First-principles data

Compound & System & Method & r(P–H) (newly formed bond, product) [Å] \\
\hline
bare InP(110) & etch step *PH + HF(g) → F (on 1 In) + *PH-H (HF splitting its H-F bond; once the site has reacted with 1 HF), 1.47 nm² cell & r2SCAN+rVV10 & 1.42 \\